r²SCAN on HSE06 geometries run on hafnium(IV) oxide (HfO₂) (Pca2₁, #29), silicon–vacancy defect pair (Si_Hf–V_O), charge +1, spin 1/2, on the O site with 4 Hf at a mean 2.18 Å, about C1 symmetry, nucleus: Hf with 6 O at 2.03 to 2.23 Å, 3.48 Å from the atom with the most spin (remark: the electron may be partly the host's own) finished: Voronoi atomic spin population ρ = 0.203 electrons
DFT-HSE06 run on rutile tin(IV) oxide, fluorine–nitrogen defect pair (F_O–N_O), charge +1, spin 1/2, about C2v symmetry, nucleus: Sn with 4 O at 2.01 to 2.05 Å, 1 N at 2.09 Å and 1 F at 2.24 Å, 2.09 Å from the atom with the most spin, mean of 2 alike finished: Voronoi atomic spin population ρ = -0.007 electrons, PAW-sphere s spin population of the atom = -0.009 electrons, spin-up minus spin-down p occupation in the atom's PAW sphere = -0.010 electrons, integrated d spin density inside the atomic PAW sphere = 0.003 electrons, f component of the site's PAW-sphere spin magnetisation = 0.004 electrons
DFT-HSE06 run on wurtzite AlN (P63mc), Hf on Al's site next to Zn on Al's site, charge -1, spin 1/2, about Cs symmetry, nucleus: Zn with 4 N at 2.00 to 2.05 Å, part of the defect, 3.05 Å from the atom with the most spin finished: Voronoi atomic spin population ρ = 0.000 electrons
DD-PBE0 on HSE06 geometries run on 4H-carborundum, interstitial ruthenium atom (Ruᵢ), 4H polytype, charge -1, spin 1/2, about C1 symmetry, nucleus: Si with 4 C at 1.86 to 2.00 Å and 1 Ru at 2.29 Å, 2.29 Å from the atom with the most spin finished: Voronoi atomic spin population ρ = 0.005 electrons
DD-PBE0 on HSE06 geometries run on elemental silicon (Si), gold–germanium defect pair (Au_Si–Ge_Si), charge 0, spin 3/2, about C3v symmetry, nucleus: Si with 4 Si at 2.35 to 2.36 Å, 6.02 Å from the atom with the most spin, mean of 3 alike (remark: the ground state is unsure) finished: Voronoi atomic spin population ρ = 0.034 electrons
PBEsol on HSE06 geometries run on rutile titanium(IV) oxide (P4₂/mnm, #136), molybdenum dopant on a titanium site (Mo_Ti), charge 0, spin 1, about C2h symmetry, nucleus: Ti with 6 O at 1.93 to 2.00 Å, 3.59 Å from the atom with the most spin, mean of 2 alike finished: Voronoi atomic spin population ρ = 0.027 electrons